Task: estimate the PBE+U result for rhombohedral BiFeO$_{3}$ [R3c, rhombohedral] (uniaxially strained by +1% along [0001]).
Answer: magnetic moment per atom 0.00 Bohr magnetons per atom
As measured, BiFeO3 (perovskite) has a saturation moment per atom of 0.01 μB (in a saturating field, 5 K, weak ferromagnetism of canted antiferromagnet, epitaxial film, SQUID magnetometry).

Task: estimate the DFT-PBEsol result for KBiRu$_{2}$O$_{6}$ [Imm2, orthorhombic] (uniaxially strained by -1.5% along [001]) (remark: doubtful).
Answer: strain energy per atom 1.367 meV per atom and stress along the uniaxial loading direction (positive for tension) -2.206 GPa